| formula | space group | theory | result |
|---|---|---|---|
| rhombohedral CaAg4Sb2 | R-3m | DFT (PBEsol) | stiffness matrix element C33 81.54 GPa; stiffness matrix element C44 13.69 GPa; Poisson's ratio (Hill) 0.382; longitudinal wave speed c_L in a polycrystal 3.311 km/s; transverse elastic wave velocity in the polycrystal 1.446 km/s; elastic-constant Debye temperature T_D 175.4 K |
| trigonal SnAlO3 | P-31m | MS-PBEl | m_h* (harmonic average over directions) 0.493 m₀ |
| trigonal GaIn2N3 | P3m1 | HSE06 hybrid DFT | theoretical electronic band gap 0.96 eV |
| tetragonal Bi2ZnCuY2O2 | P-4m2 | PBEsol+U | density of states N(E) averaged over approximately E_F ± 0.2 eV 0.140 states/eV per atom |